Calculated properties

orthorhombic Gd3NbO7 in Pnma, No. 62 by r2SCAN and HSE06 => ωLO,max 874 1/cm
rhombohedral MgHgSeS in R3m, No. 160 by r2SCAN and r2SCAN+rVV10 => ωLO,max 348 1/cm